Within rev-vdW-DF2, a (110)-cut slab of HfAl (with a thickness of about 12 Å) is found to have a work function φ of 3.4 eV.